Simulation summary

We ran r2SCAN on orthorhombic Bi₂Se₃ [Pnma] and found that its density is 7.31 g/cm³, its energy above competing phases is 14 meV/atom and its cohesive energy is 2.85 eV/atom. In the lab, Bi2Se3 (R-3m) shows a cohesive energy of 2.62 eV per atom (heats of formation). In the lab, Bi2Se3 (tetradymite, R-3m) shows a density of 7.51 g/cm³. We ran PBEsol on a wurtzite (2H) BAs layer 20 µm thick with a dopant density of 3 × 10^15 cm^-3 and found that its energy above the binaries is 5.1 meV per atom.